Computed values

| Crystal | Symmetry | System | Theory | Remark | Isotropic ¹³C hyperfine coupling a [MHz] | Axial ¹³C hyperfine coupling b (A∥ = a + 2b) [MHz] | Net spin on the atom (in its Voronoi cell) [electrons] |
|---|---|---|---|---|---|---|---|
| 4H-SiC | P63mc | Ga on Si's site next to interstitial F, 4H polytype, charge -1, spin 1/2, on the hexagonal site of Si, about C1 symmetry, nucleus: C with 3 Si at 1.83 to 1.89 Å, with the most spin | PBEsol on HSE06 geometries | this charge is never the stable one | 45.2 | 47.3 | 0.512 |
| cubic C (carbon) | Fd-3m | substitutional nickel dopant (NiC), charge 0, spin 1, about C3v symmetry, nucleus: C with 4 C at 1.52 to 1.55 Å, 3.91 Å from the atom with the most spin, mean of 6 alike | DD-PBE0 on HSE06 geometries | - | 12.2 | 1.76 | 0.025 |